Calculated properties

Q: What does DFT (r2SCAN) give for Feᵢ in 4H-carborundum (in the lowest form on its migration path) (remark: a rival form or path lies close; the supercell may bias an open shell's anisotropy; not checked against measurements)?
A: The minimum principal component of the elastic dipole tensor for q = 0 (positive = expansive) is 12.0 eV, the second-largest principal component of the elastic dipole tensor for charge state 0 (positive if the defect expands the lattice) is 14.9 eV and the maximum eigenvalue of the elastic dipole tensor P_ij for q = 0 (positive = expansive) is 14.9 eV.

Task: estimate the DD-r2SCAN result for Fe_Al in aluminium nitride (AlN) (in its lowest form at each charge) (remark: not checked against measurements).
Answer: min eig(P_ij), elastic dipole tensor, q = +1, E_F − E_VBM = 0 (positive for expansion) 1.6 eV, middle of the three eigenvalues of the elastic dipole P, charge state q = +1, Fermi level pinned at the VBM, P > 0 for expansion 1.6 eV and largest principal value of the elastic dipole tensor in charge state +1 with the Fermi level at the VBM (positive for lattice expansion) 3.8 eV

Q: What does DFT (PBEsol) give for Nᵢ in monoclinic hafnium(IV) oxide (#14) (in the lowest form on its migration path) (remark: not checked against measurements)?
A: The min eig(P_ij), elastic dipole tensor, q = +3, E_F − E_VBM = 0 (positive for expansion) is 2.1 eV, the middle of the three eigenvalues of the elastic dipole P, charge state q = +3, Fermi level pinned at the VBM, P > 0 for expansion is 9.5 eV and the largest principal value of the elastic dipole tensor in charge state +3 with the Fermi level at the VBM (positive for lattice expansion) is 16.8 eV.

Q: What does DFT (PBEsol) give for Taᵢ in elemental silicon (Si) (in the lowest form on its migration path) (remark: the same calculation in r2SCAN missed its lab check)?
A: The min eig(P_ij), elastic dipole tensor, q = +1, E_F − E_VBM = 0 (positive for expansion) is 3.7 eV, the middle of the three eigenvalues of the elastic dipole P, charge state q = +1, Fermi level pinned at the VBM, P > 0 for expansion is 3.7 eV and the largest principal value of the elastic dipole tensor in charge state +1 with the Fermi level at the VBM (positive for lattice expansion) is 4.9 eV.